With LDA, we obtain for Ba2PdCu [R3m] a computed band gap of 0.00 eV.
Calculations on HfMnRu2 [P4/mmm, tetragonal] (constrained to the NbMnRu2 lattice) with PBEsol+DMFT yield a computed band gap of 0.00 eV.